| Formula | Space group | Method | Result |
|---|---|---|---|
| orthorhombic NbAuLi | Cmme, No. 67 | PBEsol | lowest optical-branch frequency at the BZ center (negative for an imaginary mode) 41.46 cm^-1 |
| trigonal GaAl3B2As6 | P3m1, No. 156 | PBEsol | lowest optical-branch frequency at the BZ center (negative for an imaginary mode) 43.73 cm^-1; lattice thermal conductivity at 300 K, averaged over x, y and z 21.16 W m⁻¹ K⁻¹; basal-plane (⊥ c) lattice thermal conductivity at T = 300 K 24.61 W m⁻¹ K⁻¹; orientation-averaged phonon thermal conductivity at 300 K for isotopically pure material 21.43 W m⁻¹ K⁻¹ |
| trigonal Nb2Mo2CN3 | P3m1, No. 156 | PET-MAD-S 1.6 (machine-learned potential) | lowest optical-branch frequency at the BZ center (negative for an imaginary mode) 113.8 cm^-1 |
| tetragonal SrFeCoP2 | I-4m2, No. 119 | MACE-MPA-0 (machine-learned potential) | lowest optical-branch frequency at the BZ center (negative for an imaginary mode) 116.8 cm^-1 |